Q: What does DFT (PBEsol) give for a neutral Ca vacancy defect (12-fold site) in AlCa<sub>6</sub>Zn (C2/m, #12) (32-atom host supercell, chemical potentials taken from the elemental phases)?
A: The defect formation enthalpy ΔH<sub>f</sub> is 1.13 eV.